DFT results

r2SCAN meta-GGA gives a Cs3SbO(1 0 0) slab (No. 115) (remark: perhaps lowered by a distortion) a surface energy of 0.21 J/m2.

r2SCAN+U gives La8Ni3CoO16 (P2/m) (remark: the magnetic order is undecided) a largest atomic moment of 2.47 μB, a magnetisation of 0.03 T and a lead of parallel spins over the best other order of -111 meV per magnetic atom.

r2SCAN+rVV10 gives a Nb4C3(0 0 1) slab (No. 15) a surface energy of 2.35 J/m2.

r2SCAN+rVV10 gives Ba4Nd4Cd4HF (No. 82) a formation energy of -0.70 eV/atom.

r2SCAN meta-GGA predicts that MgZn2Ge6As8 (No. 212) has a volume of 23.3 Å³/atom.

r2SCAN meta-GGA gives LuB2C2 (No. 55) a density of 7.38 g/cm³, an energy above competing phases of -11 meV/atom, a cohesive energy of 6.90 eV/atom and a states at Fermi level of 0.16 per eV per atom.

r2SCAN meta-GGA gives KLaVO4 (No. 129) a bulk modulus of 98 GPa.

GW (G0W0 from r2SCAN) gives beta-B2O3 (Cmc21) a theoretical band gap of 12.09 eV. As measured, B2O3 (α, hexagonal, P3121) has a band gap of 9.0 eV.